C4H6CdClN3O3S [P-1] was studied in r²SCAN+rVV10, where its nearest neighbours (C–H) equals 1.08 Å, its nearest neighbours (C–N) equals 1.31 Å, its nearest neighbours (O–S) equals 1.46 Å, its nearest neighbours (Cd–N) equals 2.30 Å and its nearest neighbours (Cd–Cl) equals 2.60 Å. IrSbBr6 [C2] was studied in r²SCAN+rVV10, where its nearest neighbours (Ir–Br) equals 2.50 Å and its nearest neighbours (Sb–Br) equals 2.79 Å. RbLaHgSe3 [Cmcm] was studied in r²SCAN+rVV10, where its nearest neighbours (Hg–Se) equals 2.61 Å, its nearest neighbours (La–Se) equals 3.03 Å and its nearest neighbours (Rb–Se) equals 3.44 Å. Fe2TiSn [P4/mmm] was studied in DFT-r2SCAN, where its nearest neighbours (Fe–Sn) equals 2.78 Å and its nearest neighbours (Fe–Ti) equals 2.78 Å.